Formula & Space group & Case & Method & Result \\
\hline
ScTaMoIr & #216 & - & HSE06 hybrid DFT & elastic stiffness coefficient c44 77.12 GPa; Poisson's ratio from the Hill-averaged bulk and shear moduli 0.311; polycrystalline longitudinal elastic wave velocity vl 5.109 km/s; polycrystalline transverse sound velocity 2.676 km/s; elastic Debye temperature θD 351.0 K \\
Fe2AlB2 & Cmmm & +3.6% uniaxial strain along [100] & r2SCAN meta-GGA & longest B–X distance (X = first-shell neighbor) 1.770 Å; average Poisson strain -0.839 % \\
Ti3Cu & #221 & - & r2SCAN+rVV10 & E_f 0.0 eV per atom \\
HfNi6As & #123 & - & MACE-MPA-0 (machine-learned potential) & atomic volume 12 Å^3/atom \\